First-principles data

1. monoclinic Ba$_{2}$Ca$_{3}$Ag$_{2}$ (C2/m, monoclinic), (110) face, 8.4 Å film: r2SCAN meta-GGA vacuum work function 2.52 eV
2. ordered Hf$_{0.6}$Zr$_{0.2}$Ti$_{0.2}$Se$_{2}$, Sb at the Se position (SbSe) (site 2 of 10) in a sheet, 1 in 20: HSE06 hybrid DFT (remark: doubtful: a missing or small moment may come from starting with too little spin, or none) vacuum work function 5.69 eV
3. Hf$_{2}$In$_{5}$, slab model of the (100) surface, about 10 Å thick, with Zn for the outermost In: HSE06 hybrid DFT vacuum work function 3.87 eV
4. tetragonal SmRuGe (P4/nmm, tetragonal), (100) face, 4.3 Å film: DFT (PBEsol) vacuum work function 3.43 eV
5. IrB, slab model of the (11$\bar{2}$0) surface, about 14 Å thick, with Ni for the outermost Ir: HISS vacuum work function 5.51 eV
6. tetragonal Sc$_{2}$TiRh$_{3}$ (P4/mmm, tetragonal), (101) face, 11.9 Å film: r²SCAN-L vacuum work function 3.51 eV
7. tetragonal Ir$_{2}$AuZn$_{3}$ (P4/mmm, tetragonal), (110) face, 4.4 Å film: DFT (PBEsol) vacuum work function 4.80 eV
8. tetragonal SrAg$_{3}$Ga (I4mm, tetragonal), (100) face, 9.4 Å film: MS-B86bl vacuum work function 3.42 eV
9. Pt2PdGe4 (R-3m), (11-20) surface, 4.0 Å film: r²SCAN+SOC vacuum work function 4.68 eV
10. cubic V (Pm$\bar{3}$n, cubic), (001) face, 8.9 Å film: DFT (PBEsol) vacuum work function 4.36 eV [measured: V (Im-3m): work function = 4.44 eV (contact potential)]
11. LaYCu$_{2}$Si$_{2}$, slab model of the (11$\bar{2}$0) surface, about 8 Å thick (on the ordered crystal's own axes): HSE06 hybrid DFT vacuum work function 3.47 eV
12. tetragonal SrPdP (I4$_{1}$md, tetragonal), (100) face, 8.4 Å film: MS1 vacuum work function 3.08 eV
13. tetragonal Hf$_{2}$TaIr (P4/mmm, tetragonal), (110) face, 9.2 Å film: r²SCAN+rVV10 vacuum work function 4.31 eV
14. Au$_{3}$Ga$_{2}$Al, slab model of the (001) surface, about 10 Å thick ({001} on the underlying tetragonal axes), with Cu for the outermost Au: DFT (PBEsol) vacuum work function 4.05 eV
15. tetragonal CaNiAsN (P4/nmm, tetragonal), (100) face, 3.7 Å film: rVV10 vacuum work function 3.45 eV
16. tetragonal TaCo$_{2}$Al$_{5}$ (I4/mmm, tetragonal), (100) face, 5.8 Å film: DFT (PBEsol) vacuum work function 4.60 eV
17. Ag$_{2}$In, slab model of the (001) surface, about 12 Å thick ({0001} on the underlying hexagonal axes), with Sn for the outermost In: DFT (PBEsol) (remark: doubtful) vacuum work function 4.36 eV
18. MnRh2Ga (Fm-3m), (110) surface, 8.4 Å film: DFT (PBEsol) vacuum work function 4.71 eV
19. D024 ZrPd$_{3}$, (0001) face, 11.5 Å film: DFT (PBEsol) vacuum work function 4.76 eV
20. monoclinic HfTa$_{2}$Te$_{6}$ (C2/m, monoclinic), 2D sheet, 2 layers: r2SCAN meta-GGA vacuum work function 4.74 eV
21. tetragonal V$_{5}$GaAl$_{2}$ (I4/mmm, tetragonal), (100) face, 5.5 Å film: HISS vacuum work function 4.37 eV
22. tetragonal SrGaN (P4/nmm, tetragonal), (100) face, 13.2 Å film: DFT (PBEsol) vacuum work function 2.84 eV
23. AgAl8 (I4/mmm), (101) surface, 10.9 Å film: DFT (PBEsol) vacuum work function 4.24 eV
24. hexagonal MgYZn (P$\bar{6}$2m, hexagonal), (10$\bar{1}$0) face, 19.3 Å film: vdW-DF3-opt2 vacuum work function 3.36 eV
25. monoclinic LaY$_{2}$Ni$_{4}$Zn$_{2}$ (C2/m, monoclinic), (010) face, 4.1 Å film: DFT (PBEsol) vacuum work function 2.72 eV
26. monoclinic La$_{4}$AuBr$_{5}$ (C2/m, monoclinic), (010) face, 6.1 Å film: DFT (PBEsol) vacuum work function 2.86 eV
27. LaRh2Zn5 (Immm), (010) surface, 11.2 Å film: HSE06 hybrid DFT vacuum work function 3.86 eV
28. orthorhombic Ca$_{3}$In$_{3}$Sn$_{2}$ (Cmcm, orthorhombic), (110) face, 8.7 Å film: r²SCAN+D3(BJ) vacuum work function 3.93 eV
29. MoRuGe, slab model of the (11$\bar{2}$0) surface, about 8 Å thick (on the ordered crystal's own axes), with Pd for the outermost Ru: r2SCAN meta-GGA vacuum work function 4.74 eV
30. orthorhombic BaPtPdAl$_{2}$ (Cmme, orthorhombic), (110) face, 6.7 Å film: HSE06 hybrid DFT vacuum work function 3.29 eV
31. hexagonal YNi$_{2}$In (P6$_{3}$/mmc, hexagonal), (10$\bar{1}$0) face, 7.5 Å film: DFT-LDA vacuum work function 3.78 eV
32. ScAgAs$_{2}$, slab model of the (101) surface, about 11 Å thick (on the ordered crystal's own axes), with Cd for the outermost Ag: HSE06 hybrid DFT vacuum work function 3.17 eV